Computed values

Boltzmann equation in r2SCAN+U predicts that nickel oxide (Ni$_{9}$O$_{14}$) in R3, rhombohedral (remark: without scattering by electrons or spins; metallic, and in good metals electrons carry most of the heat; the lattice part leaves out scattering by electrons, so may be too high) has a ratio of the lattice thermal conductivity in r2SCAN+U at 300 K in the best direction to that in the worst of 1.2, a lattice thermal conductivity in r2SCAN+U at 300 K in the worst direction of 13.96 W/(m K) and a mean lattice thermal conductivity at 300 K by the Boltzmann equation in r2SCAN+U of 15.66 W/(m K).